Formula & Space group & Case & Functional & Calculated bandgap [eV] \\
\hline
F6K2LaNa & I4/m, tetragonal & +1.5% biaxial strain parallel to (001) & HSE06 & 8.1 \\
Ag$_{2}$CdZn$_{3}$Ga$_{2}$S$_{8}$ & P1 & -1.5% uniaxial strain along [010] & HSEsol & 2.5 \\